HfZrTi2O8 [Cm] by PBEsol → energy of mixing from ZrTiO4 and HfTiO4 in the C2/m structure 0.075 meV/atom